Li₄PdCdIn₂ in R3m by PET-OMAD-S (machine-learned potential) => elastic tensor component C44 16.75 GPa
TiGe in F4̄3m by HSE06 hybrid DFT (remark: doubtful: the step to a band edge, which was taken from another method's bands, may not hold here) => calculated VBM–CBM gap 0.62 eV
AgAlNF in P3m1 by TPSS => N(E) within ~0.2 eV of EF 0.460 states/eV per atom, mean magnitude of the group velocity on the Fermi surface 3.194 10⁵ m/s
Ta₂TiMoS₈ in Pmm2 by rev-vdW-DF2 => N(E) within ~0.4 eV of EF 0.622 states/eV per atom
Sb₂Se₂Te, free-standing 2D crystal, in-plane strain: -0.8%, biaxial by GLLB-SC => electron effective mass m* 0.15 m₀
CoAuCu in P3m1, at 5 GPa by PET-OMat-S (machine-learned potential) => cell volume per atom 13.5 A^3/atom
SiO2 in P6222, +1.5% uniaxial strain along [1-100], other dimensions held by AM05 => electron effective mass m* 0.53 m₀ [experiment: SiO2 (amorphous): electron mass = 0.5 m_e (film, tunnelling effective mass, thermally grown thin oxide, Fowler-Nordheim tunnelling)]
PbSi₅N₈ in Pm by PET-OMat-S (machine-learned potential) => Hill shear modulus 90.74 GPa, E_VRH 226.3 GPa, Poisson's ratio (Voigt–Reuss–Hill average) 0.247, longitudinal sound velocity vl (polycrystalline) 7.585 km s⁻¹, polycrystalline transverse sound velocity 4.396 km s⁻¹, Debye temperature (elastic) 641.5 K